Calculated properties

[DFT (PBEsol)] ScRh4Ga3 [R-3m], (10-10) surface, 6.2 Å film: WF = 4.3 eV